DFT results

[rev-vdW-DF2] reaction Cu(dmap)2* → Cu(dmap)* + dmap* on Al-terminated θ-CuAl2(001) precovered with 21.9 Cu per nm², 1.83 nm² cell, dmap: 1-dimethylamino-2-propoxide (remark: the layer has a lower arrangement that the search missed; the saddle has no imaginary mode on a rigid slab; the layer rearranges into a lower form than its reference; the layer is metastable): Cu-O distance in the transition state (breaking bond) = 3.43 Å, net Bader charge on the adsorbate in the transition state = -0.81 e, zero-point correction to the forward barrier = -0.01 eV